| Crystal | Case | Method | Remark | Solution energy (taking up monoclinic ZrO2 and giving off monoclinic HfO2) [eV per Zr] | Change in vacuum-level offset upon doping (face nearer the dopants minus far face) [eV] |
|---|---|---|---|---|---|
| a free-standing (101) film of 6 cation layers cut from tetragonal (P42/nmc) HfO2 | indexed on a 3.6 × 3.6 × 5.2 Å cell, bare, doped with 1 Zr for Hf per 45 Å² cell, dopants in the second cation layer | r2SCAN+rVV10 | not checked against measurements; the doped film is only metastable | -0.050 | 0.00 |